| compound | space group | case | functional | remark | result |
|---|---|---|---|---|---|
| AgBa<sub>2</sub>Br<sub>6</sub>Li | R3 | - | GGA-PBEsol | - | lowest optical-branch frequency at the BZ center (negative for an imaginary mode) 43.92 1/cm; average high-frequency dielectric constant 3.819; directionally averaged long-wavelength refractive index 1.954; n<sub>e</sub> − n<sub>o</sub> -0.031 |
| Mg<sub>2</sub>SeTe | R3m | -2.4% (0001) biaxial strain | PET-OMat-S (machine-learned potential) | - | lowest optical-branch frequency at the BZ center (negative for an imaginary mode) 39.96 1/cm |
| BInSb<sub>2</sub> | R3m | - | SevenNet-l3i5 (machine-learned potential) | - | lowest optical-branch frequency at the BZ center (negative for an imaginary mode) 16.56 1/cm |
| Nb5Ag | Cmmm | - | GGA-PBEsol | - | lowest optical-branch frequency at the BZ center (negative for an imaginary mode) 97.74 1/cm |
| wurtzite MnTe | P6<sub>3</sub>mc | - | DFT-LDA | not the ground state | lowest optical-branch frequency at the BZ center (negative for an imaginary mode) 36.31 1/cm |
| AlGe2Sb | I-42d | +1.6% biaxial strain in the (001) plane, other dimensions held | HSE | - | lowest optical-branch frequency at the BZ center (negative for an imaginary mode) 71.44 1/cm |
| MoNb<sub>3</sub>Ru<sub>2</sub> | P4/mmm | - | HSE | - | lowest optical-branch frequency at the BZ center (negative for an imaginary mode) 97.45 1/cm |
| Al<sub>2</sub>LaPtZn | I4mm | - | HSE | - | lowest optical-branch frequency at the BZ center (negative for an imaginary mode) 75.08 1/cm |
| AuCsF<sub>6</sub> | R-3 | -3% (10-10) biaxial strain | r2SCAN+D3(BJ)-ATM | - | lowest optical-branch frequency at the BZ center (negative for an imaginary mode) 67.99 1/cm; average high-frequency dielectric constant 2.555; directionally averaged long-wavelength refractive index 1.599 |
| HfPdAgAl | F-43m | at 20 GPa | GAM | - | lowest optical-branch frequency at the BZ center (negative for an imaginary mode) 151.5 1/cm |
| HgKSbSr | F-43m | - | r²SCAN | - | lowest optical-branch frequency at the BZ center (negative for an imaginary mode) 47.34 1/cm; average κ<sub>L</sub> at 300 K 0.672 W/m-K; mean phonon thermal conductivity κ<sub>ph</sub> at 300 K, excluding phonon-isotope scattering 0.674 W/m-K |
| Ba<sub>2</sub>MnO<sub>6</sub>Te | Fm-3m | -0.75% (001) biaxial strain | MACE-MPA-0 (machine-learned potential) | not the ground state | lowest optical-branch frequency at the BZ center (negative for an imaginary mode) 96.99 1/cm |
| SnSe | Fmm2 | at 1 GPa | rVV10 | - | lowest optical-branch frequency at the BZ center (negative for an imaginary mode) 25.21 1/cm |
| BaSn<sub>2</sub>SrZn<sub>2</sub> | P-3m1 | - | HSE | - | lowest optical-branch frequency at the BZ center (negative for an imaginary mode) 59.76 1/cm |
| YCuMnGe2 | I-4m2 | -0.75% [110] uniaxial strain | MACE-MPA-0 (machine-learned potential) | - | lowest optical-branch frequency at the BZ center (negative for an imaginary mode) 96.29 1/cm |
| FK<sub>2</sub>O<sub>2</sub>Rh | P-3m1 | - | r²SCAN | - | lowest optical-branch frequency at the BZ center (negative for an imaginary mode) 103.7 1/cm; average κ<sub>L</sub> at 300 K 10.99 W/m-K; basal-plane (⊥ c) lattice thermal conductivity at T = 300 K 13.88 W/m-K; lattice contribution to the c-axis thermal conductivity at 300 K 5.227 W/m-K; mean phonon thermal conductivity κ<sub>ph</sub> at 300 K, excluding phonon-isotope scattering 11.13 W/m-K |
| HfZr2SiO8 | I-42m | at 5 GPa | GGA-PBEsol | - | lowest optical-branch frequency at the BZ center (negative for an imaginary mode) 131.1 1/cm; average high-frequency dielectric constant 4.933; directionally averaged long-wavelength refractive index 2.221; n<sub>e</sub> − n<sub>o</sub> -0.078 |
| Ac<sub>2</sub>Br<sub>2</sub>SSe | P-4m2 | +1% (001) biaxial strain | r²SCAN | - | lowest optical-branch frequency at the BZ center (negative for an imaginary mode) 52.35 1/cm; average high-frequency dielectric constant 4.528; directionally averaged long-wavelength refractive index 2.128; n<sub>e</sub> − n<sub>o</sub> -0.109 |
| Cs2P2SO5 | Imm2 | +2% biaxial strain in the (001) plane, other dimensions held | GGA-PBEsol | - | lowest optical-branch frequency at the BZ center (negative for an imaginary mode) -57.78 1/cm; average high-frequency dielectric constant 2.384; directionally averaged long-wavelength refractive index 1.544 |
| NiAs-type PdTe | - | -0.5% (0001) biaxial strain | rev-vdW-DF2 | - | lowest optical-branch frequency at the BZ center (negative for an imaginary mode) 88.32 1/cm |
| C2Si3Ge5 | R3m | - | PET-OMAD-S (machine-learned potential) | - | lowest optical-branch frequency at the BZ center (negative for an imaginary mode) 57.88 1/cm |
| C<sub>4</sub>Ti<sub>4</sub>V | I4/m | constrained to the Ti<sub>4</sub>HfC<sub>4</sub> lattice | PET-OMat-S (machine-learned potential) | - | lowest optical-branch frequency at the BZ center (negative for an imaginary mode) 213.4 1/cm |
| CsKAgSb | P21/m | - | BEEF-vdW | - | lowest optical-branch frequency at the BZ center (negative for an imaginary mode) 39.73 1/cm |
| Pt4Au | R-3m | - | GGA-PBEsol | - | lowest optical-branch frequency at the BZ center (negative for an imaginary mode) 36.03 1/cm |